Calculated properties

The 84 O atoms in In-Zn-O in the amorphous phase (In:Zn at. ratio 1:2) (defect-free, melt-quenched sample 4) was studied in r2SCAN (remark: not checked against measurements; a learned potential made the glass), where its standard deviation of per-atom O 1s binding-energy shifts in the initial-state approximation equals 0.29 eV, its most negative deviation of the initial-state oxygen 1s binding energy from its mean equals -0.64 eV and its maximum initial-state O 1s binding-energy shift relative to the mean over these atoms equals 0.56 eV.